Relaxed structures from a DFT study of interstitial Zn near the interface of amorphous SiO2 on amorphous InGaZnO4 (model 2)

They can include metastable forms and reference structures, such as a clean host or a free molecule. Learned potentials proposed many of the starting structures, and made any amorphous part.

A periodic cell (Ga20In20O150Si35Zn21, charge +1, net moment 1 μB), relaxed in HSE06:
246
Lattice="11 0 0 0 11 0 0 0 26.7144" pbc="T T T"
In 8.369 5.685 0.029
In 0.032 9.057 0.067
O 3.571 9.087 0.108
Zn 9.038 1.163 0.207
O 6.982 1.407 0.177
O 7.246 3.901 0.534
Zn 10.747 3.518 0.614
O 6.734 6.863 0.705
Zn 5.899 0.074 0.919
O 6.861 9.431 0.909
O 9.78 10.572 0.986
Ga 2.582 10.546 1.079
Zn 2.729 7.6 1.216
O 9.831 7.887 1.353
Zn 2.37 2.6 1.729
O 4.015 6.286 1.715
O 4.26 0.036 1.795
O 9.543 2.414 1.762
O 1.512 9.196 1.8
O 1.014 4.097 2.034
O 9.079 5.355 2.044
O 1.659 0.877 2.13
Zn 10.768 6.545 2.306
In 8.559 9.26 2.263
Zn 10.587 0.771 2.422
In 7.944 3.461 2.593
In 5.79 6.68 2.576
O 3.507 3.36 3.03
O 1.539 6.853 2.95
In 2.897 5.298 3.196
O 6.643 2.08 3.419
O 7.505 7.682 3.436
Ga 4.596 10.301 3.479
O 8.964 10.857 3.539
Ga 1.663 8.609 3.617
O 6.805 5.117 3.654
O 3.561 8.797 3.728
In 0.124 3.631 3.837
Ga 8.541 6.026 3.787
O 6.39 10.246 3.786
Zn 4.846 2.447 4.039
Zn 1.953 0.799 4.173
O 0.226 1.658 4.256
Ga 7.408 0.717 4.418
O 9.199 4.085 4.375
O 4.493 6.306 4.417
O 10.114 6.754 4.384
O 3.881 0.665 4.491
O 0.957 10.017 4.608
Zn 10.11 0.14 5.142
O 1.573 4.673 5.109
Zn 6.923 8.732 5.103
Ga 5.784 5.213 5.335
Ga 3.757 7.769 5.431
O 4.606 3.719 5.63
O 1.82 7.804 5.568
O 8.648 1.395 5.668
O 5.041 9.079 5.972
Ga 2.815 3.653 6.115
In 0.242 6.386 6.102
O 6.7 6.822 6.144
O 8.341 9.605 6.113
O 6.171 1.026 6.289
O 2.478 1.839 6.347
In 9.049 3.319 6.412
O 7.069 4.299 6.42
In 4.309 0.145 6.519
Ga 1.139 9.482 6.453
O 0.021 10.965 6.905
O 9.571 5.373 7.035
O 4.031 6.722 7.004
Zn 7.864 0.456 7.292
Ga 0.937 1.467 7.339
Zn 6.177 2.763 7.285
O 10.938 3.01 7.314
Ga 7.796 5.878 7.303
O 2.711 9.953 7.288
Zn 5.59 7.831 7.477
O 10.908 8.357 7.493
Ga 9.105 8.905 7.578
O 2.731 4.165 7.912
O 8.054 2.363 8.146
O 1.138 6.194 8.177
Ga 3.03 6.055 8.329
O 8.338 7.458 8.435
Zn 0.686 4.313 8.475
O 4.435 0.664 8.641
O 8.393 10.178 8.781
Zn 3.361 2.503 8.87
O 1.643 1.498 9.048
O 5.388 3.101 9.037
O 7.135 5.393 9.018
O 5.444 8.781 9.074
In 3.57 9.775 9.178
Ga 0.663 7.815 9.271
O 2.608 7.823 9.589
Ga 8.56 2.751 9.846
O 4.187 5.794 9.767
Ga 8.69 6.167 9.84
Ga 5.67 4.704 9.892
Zn 9.849 10.596 10.032
O 0.47 9.53 10.107
O 9.905 1.536 10.162
In 7.114 8.986 10.236
O 9.264 4.423 10.332
O 10.453 6.915 10.416
In 5.252 1.38 10.484
Ga 0.63 2.026 10.451
O 1.022 3.898 10.516
O 3.649 2.696 10.912
O 7.321 2.116 11.128
Ga 3.717 7.138 11.067
O 3.467 10.645 11.079
O 7.949 7.166 11.235
O 6.102 10.61 11.323
Zn 10.718 5.071 11.472
O 8.741 9.748 11.518
Ga 2.617 4.002 11.562
O 5.996 4.776 11.717
O 5.319 7.834 11.807
In 1.555 10.154 11.788
O 0.856 1.127 11.995
O 2.952 5.766 12.112
O 2.744 8.394 12.35
In 7.678 0.408 12.411
In 9.65 7.933 12.361
In 4.536 9.633 12.605
Zn 6.827 3.359 12.722
In 6.699 6.425 12.77
O 10.93 6.147 13.045
Zn 1.637 7.037 13.126
O 1.984 3.706 13.277
O 0.175 9.103 13.25
O 6.125 1.727 13.447
O 8.019 4.481 13.773
In 1.059 1.835 13.919
O 10.329 3.149 13.94
O 8.182 7.469 13.917
O 1.965 10.818 13.963
In 3.808 4.859 14.053
O 8.464 0.1 14.188
O 5.146 10.501 14.292
O 5.375 6.334 14.412
Zn 0.652 4.742 14.514
Si 0.834 9.843 14.566
Si 5.372 1.025 14.714
Si 9.079 3.77 14.762
O 3.955 1.812 15.017
O 2.14 6.264 15.033
O 10.819 10.895 15.279
Si 8.064 7.838 15.501
O 3.874 8.176 15.523
Si 9.219 10.605 15.479
O 1.59 2.88 15.64
O 1.304 8.706 15.592
O 8.309 2.755 15.738
Si 5.226 7.311 15.709
O 9.944 4.816 15.804
O 6.522 8.248 15.813
O 9.111 9.019 15.763
Si 2.416 7.607 15.969
O 6.234 1.177 16.085
Si 3.088 2.605 16.131
O 3.867 4.069 16.307
O 8.365 6.654 16.547
Si 7.667 1.609 16.685
O 8.692 0.371 16.782
O 4.975 6.36 16.99
Si 9.391 5.585 17.17
O 3.03 1.836 17.521
Si 4.763 4.835 17.456
O 6.199 4.168 17.562
O 2.41 7.421 17.556
O 8.676 4.544 18.148
O 10.516 6.301 18.075
O 7.566 2.14 18.204
O 0.683 0.783 18.396
Si 7.376 3.693 18.565
Si 1.987 1.73 18.741
O 3.986 4.685 18.835
Si 2.534 7.876 19.109
O 1.451 3.177 19.216
O 2.941 9.418 19.338
O 9.865 9.756 19.266
Si 10.838 0.036 19.573
Si 10.827 6.55 19.671
O 1.123 7.494 19.768
O 2.909 1.031 19.869
O 3.654 7.028 19.873
O 7.054 3.906 20.104
Si 3.827 5.48 20.242
O 9.921 1.122 20.364
O 0.068 5.104 20.375
O 9.681 7.415 20.427
Si 2.574 10.56 20.443
Si 1.234 3.992 20.604
Si 9.298 8.98 20.615
O 0.98 10.502 20.601
O 2.575 4.81 20.991
O 7.716 9.044 20.984
O 5.144 5.411 21.12
Si 6.412 4.494 21.462
O 0.975 2.88 21.748
Si 9.415 0.58 21.815
O 9.848 9.97 21.835
O 7.8 0.528 21.934
O 3.254 10.425 21.87
O 7.456 5.432 22.207
Si 7.275 10.001 22.248
O 5.873 3.241 22.308
O 5.69 9.865 22.329
O 10.075 1.516 22.944
Si 4.406 10.582 22.97
Si 0.493 2.277 23.165
O 4.829 1.086 23.355
O 9.695 4.996 23.391
O 8.86 7.392 23.36
Si 8.324 5.862 23.49
Si 5.291 2.594 23.639
O 7.882 9.708 23.729
O 1.415 1.232 24.015
O 3.955 3.349 24.208
O 0.528 3.489 24.216
O 0.996 6.009 24.3
O 3.88 9.87 24.306
Si 8.915 8.64 24.387
Si 10.833 4.9 24.501
O 6.44 2.744 24.78
O 3.286 7.322 24.823
O 7.577 5.588 24.863
O 10.341 9.155 24.853
Si 4.045 8.659 25.346
Si 2.107 6.377 25.411
O 5.635 8.361 25.447
Si 1.223 1.286 25.641
Si 3.478 3.523 25.734
O 8.212 8.123 25.787
O 2.793 4.964 25.948
O 10.257 4.91 26.037
O 10.804 1.847 26.174
O 2.385 2.379 26.264
O 1.558 10.832 26.253
Si 6.361 2.853 26.395
Si 6.79 8.219 26.535
O 1.357 7.164 26.603
O 4.764 3.158 26.696

A periodic cell (Ga20In20O150Si35Zn21), relaxed in HSE06:
246
Lattice="11 0 0 0 11 0 0 0 26.7144" pbc="T T T"
In 8.409 5.736 0.091
In 0.032 9.066 0.067
O 3.552 9.082 0.088
Zn 9.048 1.179 0.22
O 6.992 1.445 0.188
Zn 10.761 3.527 0.633
O 7.245 3.947 0.575
O 6.744 6.899 0.726
Zn 5.909 0.122 0.942
O 6.846 9.465 0.905
O 9.784 10.578 0.984
Ga 2.583 10.548 1.083
Zn 2.72 7.592 1.206
O 9.806 7.875 1.326
O 4.014 6.284 1.704
O 4.262 0.035 1.79
O 9.54 2.426 1.76
Zn 2.38 2.598 1.755
O 1.502 9.197 1.787
O 1.673 0.878 2.138
O 1.022 4.088 2.054
O 9.101 5.364 2.078
Zn 10.76 6.584 2.345
In 8.547 9.272 2.257
Zn 10.601 0.782 2.43
In 7.953 3.475 2.615
In 5.781 6.682 2.586
O 1.547 6.867 2.932
O 3.55 3.377 3.005
In 2.9 5.302 3.201
O 6.651 2.086 3.418
O 7.509 7.692 3.429
Ga 4.609 10.311 3.484
O 8.973 10.876 3.52
Ga 1.685 8.623 3.613
O 6.811 5.128 3.67
O 3.582 8.8 3.696
Ga 8.536 6.038 3.819
O 6.409 10.267 3.765
In 0.129 3.647 3.872
Zn 4.857 2.46 4.059
Zn 1.965 0.838 4.22
O 0.208 1.665 4.232
Ga 7.428 0.727 4.41
O 9.198 4.107 4.398
O 4.5 6.32 4.408
O 10.117 6.773 4.392
O 3.912 0.673 4.497
O 0.974 10.039 4.587
Zn 10.095 0.139 5.143
O 1.595 4.703 5.085
Zn 6.928 8.741 5.091
Ga 5.782 5.231 5.359
Ga 3.77 7.785 5.426
O 1.842 7.826 5.537
O 4.605 3.742 5.615
O 8.643 1.419 5.67
O 5.056 9.101 5.938
O 8.37 9.62 6.044
Ga 2.821 3.676 6.113
In 0.246 6.422 6.115
O 6.71 6.828 6.134
O 2.442 1.862 6.232
O 6.169 1.072 6.34
In 9.035 3.352 6.437
Ga 1.147 9.509 6.432
In 4.323 0.172 6.545
O 7.044 4.319 6.471
O 0.033 10.991 6.877
O 4.062 6.734 6.993
O 9.565 5.404 7.069
O 10.968 3.064 7.239
Zn 7.87 0.51 7.304
Ga 0.943 1.506 7.29
O 2.731 9.952 7.26
Zn 6.174 2.788 7.392
Ga 7.785 5.907 7.35
O 10.894 8.367 7.415
Zn 5.603 7.868 7.467
Ga 9.084 8.897 7.527
O 2.775 4.185 7.899
O 1.176 6.226 8.111
O 8.06 2.42 8.172
Ga 3.07 6.069 8.335
O 8.245 7.508 8.407
Zn 0.666 4.364 8.472
O 4.41 0.713 8.666
O 8.421 10.213 8.713
O 1.69 1.452 8.964
Zn 3.324 2.595 8.98
O 5.443 8.874 9.022
O 7.221 5.346 9.08
O 5.382 3.121 9.165
Ga 0.655 7.835 9.218
In 3.541 9.811 9.183
O 2.608 7.823 9.559
O 4.26 5.844 9.773
Ga 8.575 2.768 9.89
Ga 8.763 6.162 9.901
Ga 5.718 4.738 9.978
O 0.541 9.586 10.001
Zn 9.892 10.613 9.97
O 9.928 1.542 10.052
In 7.147 9.056 10.137
O 0.966 3.842 10.326
O 10.369 7.066 10.275
Ga 0.654 2.006 10.35
In 5.168 1.385 10.562
O 9.194 4.408 10.589
O 3.527 2.768 11.03
O 7.353 2.068 11.149
Ga 3.603 7.115 11.081
O 3.454 10.663 11.097
O 7.907 7.255 11.179
O 6.092 10.614 11.316
O 8.77 9.798 11.442
Ga 2.296 4.024 11.622
O 6.114 4.784 11.828
O 5.213 7.835 11.775
In 1.519 10.123 11.776
O 0.875 1.099 11.893
O 2.818 5.737 12.071
Zn 10.302 4.681 12.21
In 9.667 7.999 12.3
O 2.682 8.377 12.366
In 7.674 0.33 12.47
In 4.484 9.612 12.604
Zn 7.176 3.347 12.675
In 6.659 6.638 12.699
O 1.002 3.826 13.009
O 10.776 6.382 12.988
Zn 1.589 6.923 13.162
O 0.15 9.214 13.24
O 6.324 1.763 13.552
O 8.689 4.16 13.588
In 4.367 4.383 13.597
In 1.04 1.8 13.829
O 8.172 7.525 13.909
O 1.946 10.876 13.977
O 5.41 10.408 14.179
O 8.423 10.801 14.226
O 5.525 6.16 14.365
O 10.198 2.225 14.526
Si 0.844 9.855 14.578
Si 5.535 0.913 14.708
Si 9.268 3.425 14.921
Zn 1.043 4.677 14.876
O 4.049 1.536 14.954
O 2.033 6.289 15.123
O 1.956 3.003 15.338
O 3.952 8.049 15.397
O 10.812 10.733 15.429
Si 8.105 7.735 15.525
Si 5.257 7.123 15.645
O 1.44 8.754 15.561
Si 9.213 10.515 15.56
O 8.054 2.924 15.864
O 10.194 4.531 15.862
O 6.556 8.019 15.921
Si 3.316 2.489 16.02
Si 2.481 7.608 15.953
O 9.032 8.954 15.989
O 6.258 1.04 16.157
O 4.349 3.701 16.34
O 8.544 6.424 16.38
O 8.749 0.466 16.779
Si 7.636 1.617 16.755
O 4.879 6.2 16.901
Si 9.55 5.428 17.132
O 2.895 1.734 17.358
Si 4.854 4.715 17.487
O 2.527 7.523 17.553
O 6.327 4.416 17.985
O 10.616 6.237 18.043
O 8.873 4.407 18.168
O 0.653 0.723 18.348
O 7.49 2.129 18.28
Si 1.955 1.675 18.645
Si 7.544 3.678 18.717
O 3.828 4.594 18.708
Si 2.618 7.847 19.127
O 1.425 3.111 19.169
O 9.873 9.703 19.255
O 3.064 9.361 19.455
Si 10.849 10.981 19.545
Si 10.898 6.514 19.64
O 1.179 7.477 19.743
O 2.922 1.002 19.754
O 3.688 6.918 19.876
Si 3.85 5.346 20.144
O 9.942 1.075 20.339
O 7.447 3.818 20.308
O 0.148 5.08 20.368
O 9.73 7.362 20.397
Si 2.613 10.572 20.435
Si 1.271 3.92 20.57
Si 9.32 8.921 20.603
O 1.015 10.469 20.559
O 5.261 5.205 20.849
O 2.648 4.675 20.976
O 7.737 8.978 20.983
Si 6.512 4.432 21.473
O 0.982 2.817 21.718
Si 9.43 0.534 21.783
O 9.87 9.925 21.816
O 7.812 0.485 21.871
O 3.267 10.588 21.884
Si 7.276 9.97 22.212
O 5.906 3.208 22.321
O 7.331 5.502 22.32
O 5.684 9.861 22.282
O 10.076 1.47 22.922
Si 4.436 10.601 22.975
Si 0.486 2.248 23.143
O 4.931 1.06 23.45
O 9.637 4.993 23.407
O 8.867 7.404 23.387
Si 8.291 5.893 23.548
Si 5.338 2.595 23.673
O 7.874 9.716 23.704
O 1.414 1.23 24.017
O 3.979 3.334 24.209
O 0.489 3.48 24.166
O 0.973 5.994 24.285
O 3.88 9.84 24.27
Si 8.911 8.671 24.392
Si 10.804 4.887 24.49
O 6.481 2.815 24.807
O 3.272 7.313 24.802
O 10.339 9.19 24.85
O 7.586 5.646 24.945
Si 4.035 8.648 25.334
Si 2.089 6.371 25.392
O 5.624 8.35 25.447
Si 1.228 1.293 25.643
Si 3.486 3.524 25.731
O 8.203 8.188 25.794
O 2.786 4.961 25.921
O 10.26 4.897 26.037
O 10.813 1.861 26.175
O 2.394 2.381 26.256
O 1.561 10.84 26.254
Si 6.377 2.901 26.423
Si 6.78 8.245 26.541
O 1.347 7.163 26.583
O 4.771 3.179 26.699

A periodic cell (Ga40In40O300Si70Zn41, charge +2), relaxed in HSE06:
491
Lattice="11 11 0 -11 11 0 0 0 26.7144" pbc="T T T"
In -2.642 5.717 0.056
In 0.005 9.028 0.06
O -7.47 9.073 0.126
O 3.539 9.053 0.126
O -4.057 12.41 0.131
O 6.958 12.428 0.122
In -2.657 16.701 0.063
In -0.005 20.04 0.06
Zn -1.993 12.136 0.2
Zn 9.014 12.152 0.194
O -3.768 3.916 0.537
O -3.782 14.901 0.53
Zn -0.285 3.515 0.611
Zn -0.296 14.506 0.617
O -4.28 6.876 0.738
O 6.723 6.884 0.732
O -4.189 9.441 0.907
O 6.802 9.446 0.911
Zn -5.14 11.096 0.912
Zn 5.873 11.113 0.893
O -1.249 10.539 0.97
O 9.743 10.55 0.966
Ga -8.458 10.533 1.095
Ga 2.553 10.523 1.089
Zn 2.693 7.566 1.221
Zn 2.693 18.58 1.224
O -1.214 7.835 1.329
O -1.218 18.847 1.332
Zn 2.344 2.575 1.716
O 3.98 6.25 1.722
Zn 2.342 13.574 1.714
O 3.988 17.267 1.71
O -1.482 2.396 1.761
O 1.476 9.172 1.805
O -6.775 11.035 1.802
O 4.24 11.025 1.78
O -1.502 13.381 1.752
O 1.468 20.183 1.816
O 0.99 4.079 2.034
O 0.982 15.073 2.03
O -1.94 5.332 2.074
O 1.642 11.854 2.144
O -1.945 16.322 2.06
In -2.483 9.215 2.24
In 8.513 9.23 2.24
O -9.376 11.863 2.152
Zn -0.267 6.529 2.331
Zn -0.263 17.528 2.308
Zn -0.441 0.745 2.414
Zn -0.43 11.736 2.406
In -3.085 3.441 2.582
In -5.244 6.646 2.596
In 5.748 6.649 2.584
In -3.1 14.425 2.577
O 1.51 17.83 2.944
O 1.509 6.828 2.954
O -7.513 14.328 3.013
O 3.5 14.336 2.99
In 2.861 5.26 3.206
In 2.872 16.266 3.185
O 7.474 7.634 3.436
O -4.393 13.024 3.391
O 6.626 13.03 3.383
O -3.52 7.643 3.458
Ga -6.439 10.275 3.476
Ga 4.572 10.266 3.45
O -2.056 10.786 3.522
O 8.952 10.817 3.507
Ga 1.654 8.588 3.622
O -4.236 16.069 3.644
Ga 1.649 19.588 3.63
O -4.217 5.072 3.664
O -7.456 8.767 3.728
O 3.55 8.76 3.731
In 0.096 3.603 3.826
Ga -2.489 5.992 3.817
O -4.646 10.193 3.779
O 6.365 10.198 3.774
In 0.094 14.601 3.829
Ga -2.494 16.983 3.791
Zn -6.192 13.391 4.028
Zn 4.824 13.406 4.005
Zn -9.081 11.802 4.22
Zn 1.926 11.812 4.225
O 0.163 12.626 4.223
O 0.178 1.635 4.269
O -1.826 4.047 4.39
O 4.448 6.257 4.438
O -0.913 6.701 4.43
Ga -3.611 11.65 4.364
Ga 7.4 11.663 4.369
O -1.839 15.042 4.371
O 4.469 17.259 4.415
O -0.913 17.692 4.396
O -7.152 11.622 4.518
O 3.876 11.624 4.484
O 0.941 9.996 4.611
O 0.92 20.998 4.635
O 1.546 4.632 5.12
Zn -4.107 8.683 5.117
Zn 6.873 8.674 5.084
Zn -0.901 11.09 5.128
Zn 10.104 11.072 5.136
O 1.562 15.642 5.089
Ga -5.258 16.136 5.318
Ga 5.761 16.147 5.343
Ga -7.256 7.712 5.447
Ga 3.722 7.713 5.464
O 1.818 18.778 5.535
O 1.799 7.774 5.559
O -2.399 12.301 5.626
O 8.632 12.32 5.635
O -6.43 14.651 5.609
O 4.602 14.657 5.586
O -5.958 9.005 5.981
O 5.036 9.002 5.981
O 8.352 9.523 6.014
In 0.295 17.324 6.049
Ga 2.778 3.599 6.147
In 0.271 6.343 6.113
O 6.65 6.727 6.143
O -2.691 9.54 6.14
Ga 2.81 14.623 6.123
O -4.333 6.696 6.169
O -4.864 11.952 6.308
O 6.17 11.963 6.284
O 2.385 12.816 6.25
In -1.965 3.231 6.376
O -3.932 4.203 6.447
O -8.62 12.789 6.35
In -2.013 14.209 6.35
O -3.957 15.214 6.402
Ga 1.109 9.475 6.456
In -6.711 11.065 6.542
In 4.307 11.071 6.491
Ga 1.123 20.46 6.465
O 0.011 10.964 6.9
O 3.99 17.667 7.02
O -0.009 21.936 6.972
O -1.415 5.301 7.122
O 3.955 6.689 7.07
O -1.457 16.318 7.079
Zn 7.855 11.377 7.234
O -8.293 9.856 7.293
O 2.71 9.879 7.267
Zn -3.164 11.339 7.266
Ga 0.904 12.487 7.345
Zn -4.868 13.683 7.273
Zn 6.178 13.671 7.305
O -0.139 13.992 7.289
Ga -3.265 16.778 7.298
Ga 0.876 1.48 7.408
O -0.142 2.995 7.411
Ga -3.248 5.754 7.363
O -0.099 19.273 7.42
Zn -5.432 7.743 7.497
Zn 5.556 7.737 7.494
O -0.102 8.33 7.484
Ga -1.902 19.8 7.466
Ga -1.933 8.802 7.599
O 2.803 4.069 7.92
O 2.893 15.093 7.893
O -2.967 13.249 8.099
O 8.106 13.258 8.146
O 1.102 17.047 8.106
O 1.11 6.122 8.226
Ga 2.987 5.886 8.371
O -2.777 7.352 8.365
Ga 3.03 16.922 8.36
O -2.734 18.433 8.382
Zn -0.075 15.505 8.468
Zn -0.022 4.538 8.586
O -6.661 11.621 8.646
O 4.408 11.614 8.58
O 8.466 10.134 8.663
O -2.605 10.079 8.813
Zn -7.733 13.433 8.901
Zn 3.362 13.48 8.874
O 1.651 12.474 9.032
O -5.574 14.065 9.03
O -3.879 16.335 9.037
O -5.577 8.725 9.076
O 5.491 8.755 9.056
In 3.597 9.698 9.147
O -9.48 12.43 9.143
O 5.496 13.993 9.09
O -3.753 5.17 9.153
In -7.464 9.666 9.2
Ga 0.718 18.696 9.178
Ga 0.695 7.848 9.264
O 2.617 18.621 9.545
O 2.605 7.825 9.663
Zn 10.084 10.52 9.656
Ga -2.385 2.783 9.791
Ga -2.252 6.19 9.833
Ga -2.432 13.65 9.779
O 4.264 16.729 9.802
Ga -2.307 17.151 9.771
O 4.128 5.738 9.858
Ga -5.363 15.654 9.917
O 0.652 20.475 9.918
O -1.548 15.362 10.01
Ga 5.686 15.585 9.999
O -1.431 4.392 10.149
In 7.222 8.928 10.132
O 0.544 9.583 10.133
Zn -1.151 10.543 10.064
O -1.069 12.483 10.127
O -0.662 7.109 10.249
In -3.951 8.993 10.285
O -0.554 17.856 10.263
O -1.166 1.41 10.367
In 5.275 12.263 10.425
In -5.702 12.367 10.412
Ga 0.639 12.986 10.437
Ga 0.629 1.978 10.617
O 1.031 14.808 10.725
O -7.312 13.633 10.857
O 3.74 13.65 10.871
O 1.051 3.759 10.952
O -7.553 10.468 11.1
O 3.65 10.634 11.054
O -3.636 13.131 11.109
Ga 3.747 18.014 11.134
Ga 3.683 7.12 11.17
O -3.106 7.157 11.169
O 6.412 10.664 11.203
O 7.422 13.257 11.178
O -3.033 18.104 11.18
O 9.006 9.592 11.273
O -4.92 10.639 11.279
Zn -0.288 16.021 11.464
O -2.283 9.756 11.563
Ga 2.629 14.833 11.627
Ga 2.772 3.932 11.68
In -9.465 10.023 11.737
O -5.013 15.738 11.739
O 5.358 7.835 11.831
In 1.69 10.164 11.779
O -5.708 7.84 11.928
In 8.282 11.433 11.892
O 5.891 15.719 11.892
Zn -0.346 4.726 11.97
O 0.927 12.119 12
O 0.888 1.033 12.151
In -1.312 7.987 12.249
O 3.138 16.539 12.248
O 2.972 5.732 12.264
In -1.244 18.85 12.276
O 2.676 19.136 12.287
O 2.843 8.415 12.416
In -3.434 11.369 12.478
In 4.715 9.677 12.59
Zn -4.021 14.367 12.675
Zn 7.139 14.38 12.729
In -4.285 17.405 12.73
O -0.151 6.383 12.84
In -4.237 6.472 12.767
In -6.679 9.569 12.814
O -0.082 17.199 12.899
Zn 1.51 7.164 13.242
Zn 1.727 17.73 13.213
O 0.222 20.102 13.211
O 0.326 9.095 13.324
O 2.564 14.369 13.421
O 2.663 3.439 13.451
O -2.767 4.766 13.516
O -4.836 12.855 13.497
O -2.752 15.58 13.549
O -0.561 3.465 13.649
In 4.395 15.358 13.709
O -2.806 7.609 13.832
O -8.607 10.398 13.817
O 8.796 11.658 13.797
O 5.661 13.669 13.816
O -2.771 18.463 13.807
In 1.045 2.09 13.899
O 2.173 10.838 13.899
O 5.516 10.966 13.902
In 1.175 12.821 13.924
O -2.173 11.665 13.976
O -0.392 14.365 14.067
O -5.472 10.507 14.167
In 3.465 5.114 14.29
O -5.568 6.037 14.397
O 5.3 6.231 14.373
Si 1.019 9.921 14.55
Si 1.053 20.79 14.454
Si -1.718 4.123 14.604
Si -5.446 12.015 14.748
Si 5.42 12.317 14.739
Si -1.779 14.957 14.683
O -10.906 11.033 14.954
O 2.214 6.562 15.106
Si 9.445 10.943 15.062
O 0.006 11.041 15.155
O -6.897 12.576 15.211
Zn 0.884 15.575 15.202
O 1.896 17.224 15.218
O 9.028 9.405 15.261
Si -1.628 10.942 15.276
O 3.921 12.524 15.346
Si -2.813 19.053 15.313
O -2.615 3.045 15.421
O -7.163 7.937 15.365
Si -2.957 8.075 15.373
O -2.125 9.437 15.478
Si -5.78 7.122 15.61
O -4.564 8.161 15.634
O 4.074 8.29 15.579
O -2.724 14.03 15.598
Si 5.318 7.261 15.658
O 6.611 8.197 15.672
O 1.492 8.975 15.748
O 1.315 19.751 15.655
O 1.637 2.505 15.753
O -1.085 5.066 15.775
O 1.61 13.823 15.772
O -1.064 15.972 15.861
O 6.481 12.348 15.965
Si 2.366 18.577 16.005
Si 2.578 7.836 16.058
O -4.505 12.17 16.072
O 3.875 4.03 16.176
Si -7.839 13.458 16.161
O 3.979 15.006 16.156
Si 3.127 13.575 16.253
O 9.029 11.705 16.408
Si 7.932 12.88 16.444
O -2.409 7.113 16.526
O -2.219 18.151 16.496
O -1.963 11.73 16.63
Si -3.132 12.829 16.601
O 5.126 6.262 16.913
O -5.891 6.261 16.961
Si -1.613 5.842 17.104
Si -1.629 16.827 17.168
Si 4.641 4.813 17.439
Si 4.708 15.778 17.432
O 2.624 7.607 17.634
O 2.534 18.514 17.592
O -7.812 12.989 17.687
O 3.066 13.039 17.74
O -5.107 14.959 17.898
O 5.994 14.963 17.862
O -2.607 4.956 18.006
O 7.944 13.367 17.98
O -2.742 16.001 17.96
O -0.455 6.339 18.112
O -3.166 13.374 18.112
O -0.459 17.212 18.198
O 0.761 0.83 18.408
O 0.705 11.844 18.451
Si -3.555 3.784 18.552
Si -3.653 14.824 18.588
O 3.667 15.825 18.639
O 3.624 4.954 18.651
Si -8.96 12.798 18.803
Si 1.947 12.835 18.873
Si 2.602 7.998 19.204
Si 2.594 18.932 19.159
O -1.136 20.832 19.245
O 1.439 3.216 19.276
O -1.152 9.816 19.273
O 1.324 14.256 19.306
O -7.992 9.467 19.408
O 2.995 9.539 19.456
Si -0.172 11.084 19.6
Si 10.87 11.091 19.56
Si -0.133 6.622 19.685
O 1.149 7.592 19.748
Si -0.136 17.609 19.757
O 1.151 18.565 19.76
O 3.662 7.132 20.041
O -8.09 12.082 19.967
O 2.84 12.153 20.034
O 3.669 18.052 19.957
Si 3.818 16.465 20.133
O -3.641 3.793 20.154
Si 3.788 5.538 20.165
O -3.667 14.894 20.183
O -1.045 1.181 20.353
O 0.13 5.197 20.425
O -1.287 7.474 20.449
O -1.093 12.17 20.388
O -1.298 18.498 20.447
Si -8.424 10.598 20.499
Si 1.261 4.051 20.65
Si -1.712 9.024 20.62
O -10.021 10.508 20.596
O 0.949 10.532 20.642
Si 2.544 10.652 20.552
O 0.124 16.225 20.562
Si -1.704 20.059 20.598
O 5.24 5.293 20.743
Si 1.245 15.06 20.71
O 5.276 16.246 20.709
O 2.639 4.823 21.029
O -3.299 9.074 20.979
O 7.71 9.111 20.955
O 2.663 15.782 21.022
Si 6.489 15.43 21.368
Si -4.546 15.489 21.406
O 0.983 2.95 21.797
O -1.182 10.012 21.85
O 9.838 10.036 21.825
Si -1.618 11.618 21.828
Si 9.41 11.645 21.792
O 0.976 13.937 21.832
O -7.792 10.444 21.946
O -3.234 11.556 21.937
O 7.792 11.588 21.901
O 3.199 10.498 21.986
O -3.641 5.449 22.229
Si -3.749 10.023 22.246
Si 7.262 10.063 22.223
O -5.336 9.881 22.328
O 5.672 9.928 22.306
O -5.176 14.286 22.265
O 5.833 14.255 22.25
O -3.675 16.508 22.262
O -0.946 1.57 22.938
Si -6.601 10.607 23
Si 4.413 10.626 23.019
O -0.965 12.547 22.967
Si 0.474 2.316 23.185
Si 0.45 13.301 23.212
O -6.16 12.114 23.35
O -1.374 4.996 23.407
O -2.206 7.397 23.36
O 4.855 12.122 23.407
O -1.397 16.012 23.424
O -2.198 18.423 23.37
Si -2.745 5.869 23.503
Si -2.755 16.905 23.523
Si -5.728 13.634 23.612
Si 5.287 13.648 23.619
O -3.146 9.728 23.729
O 7.865 9.762 23.705
O -9.611 12.255 24.022
O 1.384 12.251 24.035
O -7.076 14.364 24.186
O 3.939 14.388 24.185
O 0.483 3.509 24.254
O 0.934 6.03 24.289
O 0.448 14.502 24.27
O 0.927 17.021 24.299
Si -2.128 8.645 24.387
O -7.099 9.915 24.359
O 3.921 9.907 24.364
Si -2.124 19.683 24.383
Si -0.224 4.918 24.509
Si -0.241 15.92 24.521
O -4.575 13.803 24.748
O 6.444 13.835 24.748
O 3.224 7.354 24.787
O -0.691 9.135 24.848
O 3.213 18.36 24.796
O -0.685 20.17 24.842
O -3.465 5.615 24.894
O -3.48 16.648 24.91
Si 2.062 6.391 25.385
Si -6.995 8.664 25.36
Si 4.016 8.653 25.358
Si 2.056 17.392 25.394
O -5.418 8.312 25.461
O 5.593 8.304 25.454
Si 1.202 1.29 25.647
Si 3.449 3.538 25.714
Si 1.212 12.285 25.66
Si 3.458 14.545 25.715
O -2.834 8.147 25.792
O 8.172 8.194 25.79
O 2.763 4.982 25.913
O 2.76 15.983 25.92
O -0.779 4.928 26.054
O -0.79 15.928 26.066
O -0.218 1.843 26.183
O -0.208 12.831 26.203
O 2.361 2.393 26.263
O -9.46 10.838 26.259
O 1.553 10.827 26.255
O 2.375 13.391 26.259
Si -4.664 13.87 26.367
Si 6.351 13.892 26.366
Si -4.255 8.218 26.543
Si 6.753 8.228 26.541
O 1.325 7.162 26.595
O 1.317 18.167 26.602
O -6.26 14.173 26.668
O 4.752 14.185 26.666
